Computed values

At the rSCAN level, trigonal NbWSe2Te2 (P3m1) ((0001)-plane biaxial strain: -3%) shows an electronic DOS in a window of about ±0.2 eV centered on the Fermi energy of 0.699 states/eV per atom. At the DFT (PBEsol) level, cubic Lu-Al compound LuAl3 (Pm-3m) (lattice fixed to that of ScAl3) shows an electronic DOS in a window of about ±0.2 eV centered on the Fermi energy of 0.310 states/eV per atom and an average vF of 7.724 10⁵ m/s. According to DFT (PBE), monoclinic Cr3Se4 (C2/m) has an electronic DOS in a window of about ±0.2 eV centered on the Fermi energy of 0.328 states/eV per atom, a spin polarisation of the electronic states near the Fermi level of 75.67 % and a max. atomic spin moment ms of 3.246 μ_B. When Cr3Se4 (C2/m) is measured, the ordered moment is 3 μB (for Cr, 4.2 K, Cr II site). According to DFT (PBEsol), orthorhombic HfWSbP (Imm2) ((001)-plane biaxial strain: -1.2%) has an electronic DOS in a window of about ±0.2 eV centered on the Fermi energy of 0.162 states/eV per atom. At the DFT (LDA) level, Zr6Al2CO (C2/m) (+2.4% biaxial strain in the (001) plane, other dimensions held) shows an electronic DOS in a window of about ±0.2 eV centered on the Fermi energy of 0.638 states/eV per atom, an E_strain of 19.24 meV/atom and an avg. in-plane stress (+ = tension) of 7.226 GPa. According to LDA (VWN), orthorhombic Fe-Pt-Pd-Ni compound FePtPdNi (Pmmm) (-3.6% biaxial strain in (001), no Poisson relaxation) has an electronic DOS in a window of about ±0.2 eV centered on the Fermi energy of 0.934 states/eV per atom, an average vF of 2.886 10⁵ m/s, a spin polarisation of the electronic states near the Fermi level of -56.13 % and a max. atomic spin moment ms of 3.010 μ_B. According to revPBE+D3(BJ), hcp lanthanum metal ((0001)-plane biaxial strain: +0.8%) has an electronic DOS in a window of about ±0.2 eV centered on the Fermi energy of 1.784 states/eV per atom, an average vF of 3.809 10⁵ m/s, an E_strain of 1.022 meV/atom and an avg. in-plane stress (+ = tension) of 0.400 GPa. At the DFT (LDA) level, SnZnTe2 (R-3m) (on the lattice of PbZnTe2) shows an electronic DOS in a window of about ±0.2 eV centered on the Fermi energy of 0.319 states/eV per atom and an average vF of 7.956 10⁵ m/s. According to BLYP, NbSiAs (P4/nmm) has an electronic DOS in a window of about ±0.2 eV centered on the Fermi energy of 0.239 states/eV per atom. At the DFT (PBE) level, rock-salt vanadium(IV) carbide (Fm-3m) shows an electronic DOS in a window of about ±0.2 eV centered on the Fermi energy of 0.565 states/eV per atom and an average vF of 4.665 10⁵ m/s. According to DFT (r2SCAN), trigonal CdSiSb2 (P3m1) has an electronic DOS in a window of about ±0.2 eV centered on the Fermi energy of 0.394 states/eV per atom and an average vF of 4.092 10⁵ m/s. At the DFT (PBE) level, A15 Nb3Pt (Pm-3n) (-1.5% biaxial strain in the (111) plane) shows an electronic DOS in a window of about ±0.2 eV centered on the Fermi energy of 1.210 states/eV per atom. According to DFT (LDA), a 2D sheet of NbWS4 (niobium tungsten sulfide) (+2% in-plane uniaxial strain perpendicular to the shortest lattice vector, other dimensions fixed) has an electronic DOS in a window of about ±0.2 eV centered on the Fermi energy of 0.446 states/eV per atom. According to DFT (PBEsol), cubic Sr-Sc-Ir compound SrScIr4 (F-43m) (+4.5% biaxial strain in (001), no Poisson relaxation) has an electronic DOS in a window of about ±0.2 eV centered on the Fermi energy of 0.820 states/eV per atom, an E_strain of 74.37 meV/atom and an avg. in-plane stress (+ = tension) of 13.37 GPa. At the DFT (PBEsol) level, B1 zirconium(III) nitride ((001)-plane biaxial strain: +3%) shows an electronic DOS in a window of about ±0.2 eV centered on the Fermi energy of 0.349 states/eV per atom and an average vF of 9.661 10⁵ m/s. At the LDA (VWN) level, trigonal Ti2SSe3 (P3m1) (remark: doubtful) shows an electronic DOS in a window of about ±0.2 eV centered on the Fermi energy of 0.332 states/eV per atom. According to DFT (r2SCAN), hexagonal close-packed elemental ruthenium has an electronic DOS in a window of about ±0.2 eV centered on the Fermi energy of 0.786 states/eV per atom and an average vF of 6.679 10⁵ m/s. According to DFT (PBE), Pt3PdGeSi3 (Pm) (-2.4% uniaxial strain along [010]) has an electronic DOS in a window of about ±0.2 eV centered on the Fermi energy of 0.246 states/eV per atom. According to DFT (PBEsol), Sr2TiMnO6 (P4/mmm) (-1% uniaxial strain along [100]) (remark: not the ground state; doubtful) has an electronic DOS in a window of about ±0.2 eV centered on the Fermi energy of 0.091 states/eV per atom and a spin polarisation of the electronic states near the Fermi level of 73.78 %. According to DFT (r2SCAN), rhombohedral ZrMoN2 (zirconium molybdenum nitride) (R-3m) (under 20 GPa pressure) has an electronic DOS in a window of about ±0.2 eV centered on the Fermi energy of 0.464 states/eV per atom and an average vF of 5.277 10⁵ m/s. At the PW91 level, tetragonal LaMnPS (P4/nmm) shows an electronic DOS in a window of about ±0.2 eV centered on the Fermi energy of 0.476 states/eV per atom, a spin polarisation of the electronic states near the Fermi level of -2.28 % and a max. atomic spin moment ms of 1.737 μ_B. According to DFT (LDA), orthorhombic WMoCSi (Pmm2) ((100)-plane biaxial strain: -0.5%) has an electronic DOS in a window of about ±0.2 eV centered on the Fermi energy of 0.446 states/eV per atom, an average vF of 4.127 10⁵ m/s, an E_strain of 0.757 meV/atom and an avg. in-plane stress (+ = tension) of -1.586 GPa. According to DFT (PBEsol), monoclinic HgGaSe2Br (P2/m) (lattice fixed to that of CdGaSe2Br) (remark: doubtful) has an electronic DOS in a window of about ±0.2 eV centered on the Fermi energy of 0.054 states/eV per atom. According to rev-vdW-DF2, hexagonal WReTe4 (tungsten rhenium telluride) (P-6m2) has an electronic DOS in a window of about ±0.2 eV centered on the Fermi energy of 0.590 states/eV per atom, a spin polarisation of the electronic states near the Fermi level of 11.91 % and a max. atomic spin moment ms of 0.308 μ_B.